With revTPSS, we obtain for Pb substituting for In in InAlN2 (I-42d, no. 122) (ε_biaxial = +1.2%, strain plane (001) in the ordered-cell basis, doping level 1/8) (remark: doubtful: it includes the strain energy of another functional's geometry) a substitutional energy of 2.0 eV. With SevenNet-0 (machine-learned potential), we obtain for F substituting for O in cuprite-type Ag2O (substitution level 1/8) a substitutional energy of -0.6 eV. Calculations on Cl substituting for C in Zr2InC MAX phase (P63/mmc, no. 194) (substitution level 1/8) with SevenNet-l3i5 (machine-learned potential) yield a substitutional energy of 0.2 eV. With PBEsol, we obtain for Mn substituting for Ni in CuAl2-type Ta2Ni (substitution level 1/8) a substitutional energy of 0.5 eV.